Calculated properties

Task: estimate the rev-vdW-DF2 result for AlCpI2 adsorbed on Al/Cu-terminated η2-CuAl(001) (axes b < c < a) (remark: an adsorbate's ring lies on the surface, and has nearly left its metal).
Answer: change in zero-point energy upon adsorption -0.05 eV, q$_{Bader}$(ads) -1.53 e, adsorption-induced work function change at a coverage of one adsorbate per 1.23 nm² 0.07 eV and highest adsorbate normal-mode frequency (harmonic approximation) 3073 1/cm

Q: What does r2SCAN+rVV10 give for a gain peak (mostly the antisymmetric deformation of CH3 bonded to N) in the infrared difference spectrum (after less before, reacting groups only, field normal to the surface, 20 cm-1 line width) of the step Si-H* + HfCp(NMe2)3 → Si-Hf(C5H5)(NMe2)2* + HNMe2 on Si(100)-(2×1) with the dangling bond of each dimer atom saturated by H (1.2 nm² cell) (remark: not checked against measurements; the product may have lower forms)?
A: The infrared intensity per cell of a single line as high as the gain peak is 2.4 km/mol.

Task: estimate the r2SCAN on r2SCAN+rVV10 geometries result for a C atom (in C8H21N2Si; bonded to 3 H and C; one of 6 alike) of reacted SiH2(NHtBu)2 (split into C8H21N2Si (on Mo) and H (on Mo)) on pristine molybdenum (110) substrate (coverage 0.65 per nm²) (remark: other products may be lower).
Answer: net Bader charge of the carbon atom in the ground state 0.00 e, Q$_{Bader}$ of C (final state, incl. core-hole charge) -1.12 e, increase in the adsorbate's Bader electron population with the core hole (an overestimate of the charge transfer) 0.48 and initial-state ΔBE(C 1s) range across like atoms (max − min) 0.26 eV

Q: What does r2SCAN ΔSCF on r2SCAN+rVV10 geometries give for a C atom (bonded to H, 2 C and Co; one of 5 alike) of intact adsorbed CoCp2 on pristine (010) facet of Pnma NiSi (smallest lattice constant b) (coverage 0.89 per nm²) (remark: its lab check passed, but had no case like this; the thin slab distorts; the surface is metastable, as it has a lower form; partly dissociated, with a bond stretched by over 18%; a bond of the surface opens)?
A: The C 1s BE (vs. E$_F$, one-point calibration to experiment) is 284.65 eV.

Task: estimate the r2SCAN ΔSCF result for a S–Sc defect pair (S$_{N}$–Sc$_{Al}$) in AlN (aluminum nitride) (charge +1, atom: S with 3 Al at 2.20 Å and 1 Sc at 2.42 Å, part of the defect) (remark: such values missed their lab check, which had only other elements).
Answer: S 2p binding energy minus that of sulfur substituting for nitrogen in charge state +1 -0.14 eV, initial-state contribution to the S 2p core-level shift relative to substitutional S on the N site in charge state +1 -0.10 eV and final-state relaxation contribution to the S 2p BE shift (reference: S on the N sublattice at charge +1) -0.04 eV

Task: estimate the DFT-HSE06 result for a Mg–Sn defect pair (Mg$_{Hf}$–Sn$_{Hf}$) in m-hafnia (in its lowest form at each charge) (remark: the pair may not be bound; its two charges lie on unlike sites or axes; not checked against measurements).
Answer: ε(-2/-4) − E$_{VBM}$ at ΔV/V = -1.5% (hydrostatic) 4.965 eV, ε(-2/-4) − E$_{VBM}$ at ΔV/V = +1.5% (hydrostatic) 4.655 eV, defect level E(-2/-4) − E$_v$, (001) biaxial strain of -2% 5.150 eV, defect level E(-2/-4) − E$_v$, (001) biaxial strain of +2% 4.475 eV, (-2/-4) charge transition level above the VBM at -1% strain under uniaxial stress along [100] 4.890 eV and (-2/-4) charge transition level above the VBM at +1% strain under uniaxial stress along [100] 4.713 eV

Q: What does LAK on r2SCAN geometries give for an O atom (bonded to 3 In; 3.44 Å from the defect) at an O vacancy (charge +2; the missing O was bonded to 2 In and 1 Ga; nearest metals In at 2.0 Å, In at 2.3 Å, Ga at 2.5 Å, In at 3.1 Å and In at 3.4 Å) in a-InGaZnO (In:Ga:Zn = 2:1:1) (remark: such values missed their lab check; a learned potential made the glass; includes a lasting rearrangement of the glass)?
A: The C_Q(¹⁷O) is 4.39 MHz.

Q: What does CCSD(T)//ωB97X-D3(BJ) give for the gas-phase protolysis RuH3F2 + H2 → RuH4F + HF (remark: the same calculation in ωB97M-V missed its lab check on transition metals' reaction enthalpies)?
A: The ΔH of reaction at 298 K is -34.2 kJ/mol.

Task: estimate the ωB97X-D3(BJ) result for the gas-phase abstraction Rh(Me-amd)(CO)$_2$ + CH$_3$ → Rh(CH$_3$NC(CH$_3$)NCH$_2$)(CO)$_2$ + CH$_4$ (Me-amd: N,N'-dimethylacetamidinate).
Answer: entropy of the doublet transition state relative to the separated reactants at 298 K and 1 bar -136.2 J/(mol K) and vibrational zero-point component of Δ‡H on the doublet PES referenced to the separated reactants -2.3 kJ/mol

Q: What does rev-vdW-DF2 give for solid Ho(C12H19N2)3 (C12H19N2 has SMILES CC(C)N=C(C#CC1CC1)[N-]C(C)C) (molecular crystal, space group P-1, 2 formula units per primitive cell, an ordered model of a disordered crystal)?
A: The mean Ho-N bond length is 2.361 angstrom, the smallest intermolecular C–H separation is 2.67 angstrom, the closest approach of hydrogen atoms in different molecules is 2.14 angstrom and the closest approach of carbon atoms in different molecules is 3.44 angstrom.

Task: estimate the DFT-r2SCAN result for Al incorporated on the Sc sublattice in cubic scandia (on the Sc site with 6 O neighbours at a mean 2.12 Å, net spin 1 μB at charge +1 and 0 μB at charge 0, in a metastable form at charge 0) (remark: from an extrapolated curve; such values missed their lab check).
Answer: ΔE$_{rel}$ at q = +1, initial geometry q = 0 0.75 eV and Huang–Rhys factor S for relaxation in charge state +1 from the geometry of charge state 0 18

Q: What does PBEsol on HSE06 geometries give for Al on B's site next to B on N's site in h-BN (space group P63/mmc) (at the measured lattice, charge +1, spin 1/2, about Cs symmetry, nucleus: B with 2 B at 1.59 to 1.60 Å, part of the defect and with the most spin)?
A: The isotropic component of the boron-11 hyperfine interaction is 189 MHz, the ¹¹B anisotropic hyperfine constant b (A∥ = a + 2b) is 24.6 MHz, the ¹¹B nuclear quadrupole coupling eQV_zz/h is -5.91 MHz and the local spin population from Voronoi analysis is 0.441 electrons.

Q: What does HSE06 on r2SCAN+rVV10 geometries give for Sr- and Nb-codoped o-Hf$_{0.5}$Zr$_{0.5}$O$_2$ (Pca2₁), Sr at 6.25% and Nb at 12.5% of the cation sublattice (stress-free, one quasi-random Hf13Zr13Nb4Sr2O64 cell, lowest unconstrained path found for polarization reversal in 32 formula units) (remark: not checked against measurements; its saddle is one of uniform reversal)?
A: The polarization reversal barrier is 24.2 meV per formula unit.

Task: estimate the DFT-r2SCAN result for cubic CoAl (cobalt aluminide) (space group Pm-3m, no. 221) (in tension along [221], other stresses relaxed) (remark: run without spin, though a magnetic state lies lower at the highest stress).
Answer: separation of the cobalt–aluminum neighbours most extended by the load at 12.5% applied tensile strain 2.730 angstrom and separation of the cobalt–aluminum neighbours most extended by the load at 15% applied tensile strain 2.790 angstrom

Q: What does DFT-PBEsol give for the band of the Si-O stretch of O bonded to Ge and Si (mixed with the bend of OH bonded to Ge; Ge-O stretch of O bonded to Ge and Si; 2 modes per cell) at the reacting site before the step Ge-O-H* + Hf(NMe2)4 → Ge-O-Hf(NMe2)3* + HNMe2 (earlier: GeCl4 binds at O-H and loses Cl as HCl, then H2O replaces the grafted group's Cl with OH, releasing HCl (three times)) on α-cristobalite SiO2(101) with 4.9 single silanols per nm² (1.6 nm² cell) (remark: such values missed their lab check in r2SCAN+rVV10)?
A: The intensity-weighted ⟨ν̃_harm⟩ is 1117 1/cm.

Q: What does r2SCAN on HSE06 geometries give for an Al–Al defect pair (Al$_{Zr}$–Al$_{Zr}$) in baddeleyite (zirconium dioxide) (charge -1, spin 1/2, about C1 symmetry, nucleus: Zr with 7 O at 2.09 to 2.25 Å, 3.42 Å from the atom with the most spin) (remark: this charge is never the stable one; the sign means little, as η is near 1)?
A: The quadrupolar coupling constant of ⁹¹Zr is 24.1 MHz.